Computed values

Formula, Space group, System, Method, Remark, Formation energy [eV]
pseudo-hollandite TlCr5S8, -, "neutral vacancy on the Cr sublattice (V_Cr) (site 1 of 3), supercell size: 28 atoms, reference: pure elements", OFR2, not the ground state; doubtful: it includes the strain energy of another functional's geometry, 3.58
TlAsTe2, R3m, "neutral Cu interstitial, 28-atom cell, from the pure elements", TM, doubtful: it includes the strain energy of another functional's geometry, 0.62
Ag2Cu3NiSn2, Pm, "neutral antisite Ag on the Cu sublattice (Ag_Cu) (site 3 of 3), supercell size: 32 atoms, reference: pure elements", r²SCAN, -, 0.06
Ti5TaIr2, P-4m2, "neutral antisite Ir on the Ti sublattice (Ir_Ti) (site 1 of 2), supercell size: 32 atoms, reference: pure elements", r2SCAN+rVV10, doubtful: it includes the strain energy of another functional's geometry, -1.18
Ba6GaSb2, P31m, "neutral Ga self-interstitial (Ga_i), supercell size: 27 atoms, reference: pure elements", optPBE-vdW, doubtful: it includes the strain energy of another functional's geometry, -0.59
Mg3Sn5O8, Pm, "neutral Sn vacancy (site 3 of 5), 32-atom cell, from the pure elements", HSE06+D3(BJ), doubtful: it includes the strain energy of another functional's geometry, 2.36
ordered W0.25Mo0.75STe, Pmm2, "neutral vacancy on the Mo sublattice (V_Mo) (next to 2 S and 4 Te), supercell size: 24 atoms, reference: pure elements", r²SCAN, doubtful: it includes the strain energy of another functional's geometry, 4.01
Nb2MoAl3N6, P3m1, "neutral antisite Nb on the Al sublattice (Nb_Al) (site 1 of 3), supercell size: 48 atoms, reference: pure elements", HSE06, doubtful: it includes the strain energy of another functional's geometry, 0.28